First-principles data

Within r2SCAN, Ge₅Mg₄Pt₅Zn (space group I4̄, No. 82) is found to have a D_calc of 9.17 g cm⁻³, a ΔE vs. competing phases of 37 meV atom⁻¹, an E_coh per atom of 4.31 eV/atom and a DOS at the Fermi level of 0.43 per eV per atom. InRuTb₂ (space group Fm3̄m, No. 225) was studied in PBEsol, where its direction-averaged CLTE (PBEsol, full QHA, T = 300 K) equals 12.1 ×10⁻⁶ K⁻¹ and its PBEsol share of the thermal expansion from γ > 0 modes offset by γ < 0 modes at 300 K equals 2 %. CsCuLa₂S₃Te (space group Cmcm, No. 63) (element: Cu) was studied in PBEsol, harmonic, where its softest optical mode frequency at q = 0 in GGA-PBEsol (negative if unstable) equals 40 cm-1, its highest zone-centre vibrational frequency in PBEsol neglecting LO–TO splitting equals 325 cm-1, its PBEsol frequency of the softest cell-doubling mode (negative values denote imaginary modes) equals 24 cm-1, its GGA-PBEsol frequency of the leading phonon instability (negative, 0 if absent) equals 0 cm-1, its PBEsol highest phonon frequency ω_max equals 333 cm-1 and its PBEsol mean phonon frequency ⟨ω⟩ equals 141 cm-1. LiY3SiSe7 (space group P63) was studied in HSE06, where its theoretical band gap equals 2.81 eV.